Formula; System; Functional; Remark; Adsorption energy (negative if bound) [eV]
PH3 on Si-CH3-terminated α-cristobalite SiO2(101) (4.9 Si-CH3 per nm²); coverage 0.61 per nm², intact; RPBE-D3//r²SCAN+rVV10; not checked against measurements; -0.21